Calculated properties

Calculations on the product complex of the gas-phase protolysis Mo((CH3)3CN)2(N(CH3)2)2 + CH3OH → Mo((CH3)3CN)2(N(CH3)2)(CH3O) + HN(CH3)2 (singlet) with ωB97M-V//ωB97X-D3(BJ) (remark: not checked against measurements) yield an enthalpy at 298 K relative to the separated reactants of -65.4 kJ/mol.
Calculations on an intermediate of the gas-phase addition MoOCl3 + BCl3 → Mo(BCl2O)Cl4 (doublet, with both the old and the new bonds) with PW6B95-D3(BJ)//ωB97X-D3(BJ) (remark: not checked against measurements) yield an enthalpy at 298 K relative to the separated reactants of -20.2 kJ/mol.
Calculations on the reactant complex (RC) for ReCl$_5$ + (CH$_3$)$_3$CNH$_2$ → Re((CH$_3$)$_3$CNH)Cl$_4$ + HCl (protolysis, gas phase) (S = 1) with r2SCAN-D4//ωB97X-D3(BJ) (ωB97X-V for some structures) (remark: not checked against measurements; strong spin-orbit coupling is left out) yield an enthalpy at 298 K relative to the separated reactants of -127.5 kJ/mol.
Calculations on the reactant complex of the gas-phase reaction CoCp(CO)2 + Si(OCH3)(OSiH3)3 → Co(CH3O)(CO)2 + Si(OSiH3)3(cyclo[CHCHCHCHCH]) (singlet; second reactant: a molecular model of a methoxy group; surface modeled: silica) with PW6B95-D3(BJ)//ωB97X-D3(BJ) (remark: not checked against measurements) yield an enthalpy at 298 K relative to the separated reactants of -32.3 kJ/mol.
Calculations on the product complex of the gas-phase protolysis NiCp(NO) + HCl → NiCl(NO) + CpH (spin singlet) with PW6B95-D3(BJ)//ωB97X-D3(BJ) (remark: not checked against measurements; spin-contaminated) yield an enthalpy at 298 K relative to the separated reactants of 0.1 kJ/mol.
With PBE0-D3(BJ)//ωB97X-D3(BJ), we obtain for the product complex of the gas-phase ligand exchange Zr(N(CH3)2)4 + Si2H6 → ZrH(N(CH3)2)3 + CH3N(CH3)SiH2SiH3 (spin singlet) (remark: not checked against measurements) an enthalpy at 298 K relative to the separated reactants of -5.9 kJ/mol.
Calculations on the Hf(CH$_3$)$_2$Cl$_2$···Al(CH$_3$)$_2$Cl product complex formed by gas-phase ligand exchange between Hf(CH$_3$)Cl$_3$ and Al(CH$_3$)$_3$ (spin singlet) with PBE0-D3(BJ)//ωB97X-D3(BJ) (remark: not checked against measurements) yield an enthalpy at 298 K relative to the separated reactants of -67.7 kJ/mol.
With PW6B95-D3(BJ)//ωB97X-D3(BJ), we obtain for the product complex of the gas-phase abstraction Pt(CH3)3Cp + F → Pt(CH2)(CH3)2Cp + HF (calculated as a doublet) (remark: not checked against measurements) an enthalpy at 298 K relative to the separated reactants of -177.5 kJ/mol.
Calculations on the reactant complex of the gas-phase reaction HfCp2Cl2 + Si(NH2)4 → Hf(NH2)Cp2Cl + SiCl(NH2)3 (singlet; second reactant: a molecular model of an amino group; surface modeled: silicon nitride) with ωB97M-V//ωB97X-D3(BJ) (remark: not checked against measurements) yield an enthalpy at 298 K relative to the separated reactants of -31.9 kJ/mol.
With PBE0-D3(BJ)//ωB97X-D3(BJ), we obtain for the prereaction complex for the ligand exchange VCl$_4$(g) + Zn(C$_2$H$_5$)$_2$(g) → V(C$_2$H$_5$)Cl$_3$(g) + Zn(C$_2$H$_5$)Cl(g) (calculated as a doublet) (remark: not checked against measurements) an enthalpy at 298 K relative to the separated reactants of -18.3 kJ/mol.
Calculations on the reactant complex of the gas-phase protolysis Ti(OH)Br3 + H2O → Ti(OH)2Br2 + HBr (singlet) with PW6B95-D3(BJ)//ωB97X-D3(BJ) (remark: not checked against measurements) yield an enthalpy at 298 K relative to the separated reactants of -33.6 kJ/mol.
Calculations on the reactant complex (RC) for HfF$_4$ + (CH$_3$)$_3$CNH$_2$ → Hf((CH$_3$)$_3$CNH)F$_3$ + HF (protolysis, gas phase) (spin singlet) with PW6B95-D3(BJ)//ωB97X-D3(BJ) (remark: not checked against measurements) yield an enthalpy at 298 K relative to the separated reactants of -109.6 kJ/mol.
Calculations on the product complex of the gas-phase ligand exchange AlH(CH3)2 + Al(N(CH3)2)3 → Al(N(CH3)2)(CH3)2 + AlH(N(CH3)2)2 (spin singlet) with PBE0-D3(BJ)//ωB97X-D3(BJ) (remark: not checked against measurements) yield an enthalpy at 298 K relative to the separated reactants of -247.0 kJ/mol.
With r2SCAN-D4//ωB97X-D3(BJ) (ωB97X-V for some structures), we obtain for the product complex of the gas-phase silylation Ni(dmap)2 + Si2H6 → Ni(SiH3)(dmap) + SiH3OCH(CH2N(CH3)2)(CH3) (singlet; dmap: 1-dimethylamino-2-propoxide) (remark: not checked against measurements; spin-contaminated) an enthalpy at 298 K relative to the separated reactants of -42.1 kJ/mol.
With PBE0-D3(BJ)//ωB97X-D3(BJ), we obtain for an intermediate in the gas-phase ligand-exchange reaction MoH(O)$_2$Cl + BH$_3$ → MoH$_2$(O)$_2$ + BH$_2$Cl (spin multiplicity 1, containing both the breaking and the forming bonds) (remark: not checked against measurements) an enthalpy at 298 K relative to the separated reactants of -85.6 kJ/mol.
Calculations on the initial complex formed between MoO$_2$I$_2$ and H$_2$O$_2$ in the gas phase before protolytic cleavage to MoO$_2$(OOH)I and HI (spin singlet) with PW6B95-D3(BJ)//ωB97X-D3(BJ) (remark: not checked against measurements) yield an enthalpy at 298 K relative to the separated reactants of -31.5 kJ/mol.
Calculations on an intermediate of the gas-phase ligand exchange NiCp(NO) + AlH3 → NiH(NO) + AlH2Cp (singlet, with both the old and the new bonds) with PBE0-D3(BJ)//ωB97X-D3(BJ) (remark: not checked against measurements; spin-contaminated) yield an enthalpy at 298 K relative to the separated reactants of -50.7 kJ/mol.